Calculated properties

Calculations on an antifluorite Li2Se(331) slab [Fm-3m] (terminated by Li over Se) with r²SCAN yield an outward relaxation of surface Li atoms relative to the slab center of -0.11 angstrom.

Calculations on a TbRh2Si2(101) slab [I4/mmm] (terminated by half a plane of Tb over Rh) with r²SCAN yield an outward relaxation of surface Tb atoms relative to the slab center of -0.25 angstrom.

With r²SCAN, we obtain for an YSc2(20-1) slab [C2/m] (terminated by Y over 2 Sc) an outward relaxation of surface Y atoms relative to the slab center of 0.05 angstrom.

With r²SCAN, we obtain for a TbMoO4F(10-2) slab [P21/c] (terminated by O over F and 2 O) an outward relaxation of surface O atoms relative to the slab center of -0.53 angstrom.